Crystal & Symmetry & Case & Functional & Remark & Result \\
\hline
intermetallic WMoCr & P4/nmm & - & r²SCAN & - & ΔH$_{f}$ 0.16 eV/atom \\
Y2ZnO4 & C2/m & Hf substituting for Y (site 2 of 2), 1 in 8 & HSE & - & unit-cell edge length a 13.15 angstrom; b lattice parameter 3.576 angstrom; c-axis lattice parameter 9.551 angstrom; average of the 7 shortest interatomic distances from the doping site 2.195 angstrom; relative variation of the volume per atom -2.472 % \\
intermetallic Fe$_{2}$Co$_{3}$ & I4/mmm & neutral point defect Fe$_{\mathrm{Co}}$ (8-fold site), supercell of 25 atoms & GGA-PBEsol & - & average outward movement of the atoms coordinating the defect site -0.004 angstrom; maximum change in position of a host atom 0.009 angstrom \\
intermetallic YZr$_{5}$Zn$_{6}$ & Immm & neutral point defect Zn$_{\mathrm{Zr}}$ (site 2 of 3), supercell of 24 atoms & HSE & - & density of states within about 0.4 eV of the Fermi energy 0.454 states/eV per atom \\
lutetium silver telluride LuAgTe$_{2}$ & P$\bar{4}$2$_{1}$m & (100) facet, 6.9 Å thick & HISS & - & theoretical min. direct gap 2.452 eV \\
AlSiO$_{3}$ (10$\bar{1}$0) surface & P$\bar{3}$1m & 16.4 Å thick & r²SCAN & - & surface energy σ 1.56 J/m2 \\
intermetallic Ti$_{5}$Co$_{4}$Cu & P4/mmm & - & GGA-PBEsol & - & total magnetic moment per atom 0.26 Bohr magnetons per atom \\
beta-strontium cyanamide (11$\bar{2}$0) surface & - & 3.9 Å thick & HSE & - & theoretical band gap 4.03 eV \\
intermetallic CoPd & P$\bar{6}$m2 & point defect Al$_{\mathrm{Co}}$ (next to 9 Co and 3 Pd), 25% Al-doped & GGA-PBEsol & - & unit-cell edge length a 2.701 angstrom; c-axis lattice parameter 16.58 angstrom; average of the 12 shortest interatomic distances from the doping site 2.603 angstrom; relative variation of the volume per atom 2.756 % \\
Ga$_{2}$TaSbO$_{8}$ & Cmmm & neutral point defect V$_{\mathrm{O}}$ (next to 1 Ga, 1 Sb and 1 Ta), pure-element reservoirs, 24-atom supercell & r²SCAN & - & ΔE$_{f}$ 3.82 eV \\
Co3IrAl3Ga & Pmmm & - & r²SCAN & - & VRH Poisson's ratio 0.279; aggregate compressional wave velocity V$_{P}$ 6.142 km s⁻¹; aggregate shear-wave velocity V$_{S}$ 3.400 km s⁻¹; Debye temperature Θ$_{D}$ from the average sound velocity 492.8 K \\
intermetallic In$_{3}$Sn & Pm$\bar{3}$m & neutral point defect V$_{\mathrm{In}}$, 32-atom simulation cell, In-rich chemical potentials & HSE & doubtful: it includes the strain energy of another functional's geometry & ΔE$_{f}$ 0.23 eV \\
intermetallic Co$_{2}$Cu$_{2}$Ag$_{3}$Al & P4mm & - & MACE-MPA-0 (machine-learned potential) & - & mean atomic volume 14.1 Å³ per atom \\
copper bismuth oxide CuBiO$_{3}$ & P2$_{1}$/c & (001) facet, 16.7 Å thick & HSE & - & average nearest-neighbor distance 1.879 angstrom; film thickness measured between the outermost atomic centers 15.60 angstrom; shortest interatomic distance 1.781 angstrom \\
gamma-silicon nitride & - & point defect Pd$_{\mathrm{Si}}$ (6-fold site), 4.17% Pd-doped & HSE & - & unit-cell edge length a 7.743 angstrom; average of the 6 shortest interatomic distances from the doping site 1.996 angstrom; relative variation of the volume per atom 1.260 % \\
intermetallic Mg$_{4}$AgGa$_{5}$ (110) surface & P4/mmm & 4.2 Å thick & r2SCAN+SOC & doubtful & density of states within about 0.2 eV of the Fermi energy 0.347 states/eV per atom \\